Zn4P6N12Te (I-43m) (at 300 K) was studied in r²SCAN, where its frequency at 50% cumulative lattice thermal conductivity equals 54 1/cm and its frequency at 90% cumulative lattice thermal conductivity equals 234 1/cm.
Electrons in Ba3InB9O18 (P63/m) was studied in HSE06+SOC, where its thermoelectric power (TEP) at 900 K with doping of 1e+21 per cubic centimetre equals -34 μV/K.
Within revTPSS, cadmium antimonide (CdSb) (Pbca) is found to have a theoretical minimum direct band gap of 0.37 eV.
Within HSE06+SOC, CuNb13O33 (C2/m) is found to have a S (undoped, highest-σ direction, 900 K) of -681 μV/K and a S (undoped, second-best conducting axis, 900 K) of -1141 μV/K.
Ag2In2TeSe3 (C2) was studied in GW (G0W0 from r2SCAN), where its theoretical bandgap equals 1.1 eV.
C6ON2S4F (Cmc21) was studied in r2SCAN+rVV10, where its magnetic moment per atom equals 0.0 μB/atom.
YLuO3/Sr0.5Pb0.5Zr0.5Ge0.5O3 on YLuO3(001) was studied in a dielectric-dependent hybrid+SOC (remark: the hole barrier from the first layer into the second missed its lab check), where its barrier height for holes going from the first layer to the second layer equals 0.037 eV.
Y5Rh2Au2 (Cmce) was studied in r²SCAN, where its EFG tensor eigenvalue V_zz for Au equals -17.0 ×10²¹ V/m², its EFG asymmetry parameter η at the Au site equals 0.24, its modulus of the gold nuclear quadrupole coupling e²Qq/h equals 224 MHz and its maximum gold nuclear quadrupole resonance (NQR) frequency equals 113 MHz.
Be5Te3Se2 (I-4m2) was studied in r2SCAN+SOC, where its undoped Seebeck coefficient at 900 K equals -278 μV/K.
An O_Se center in Ba2OSe (Pmn21) (at the allowed chemical potentials that minimize its formation energy) was studied in r2SCAN+rVV10 with HSE06 band edges, where its defect formation energy with E_F halfway between the VBM and CBM equals 0.39 eV.
intermetallic PdAu2Zn4 (Cmmm) was studied in r²SCAN, where its modulus of the gold nuclear quadrupole coupling e²Qq/h equals 147 MHz and its maximum gold nuclear quadrupole resonance (NQR) frequency equals 74.0 MHz.
Within r2SCAN with hybrid band edges, the single-layer MoTe2/NbO1.52N0.65 interface (remark: a learned potential made the glass; this method failed its lab check) is found to have a conduction band offset (insulator relative to the semiconductor) of -0.492 eV.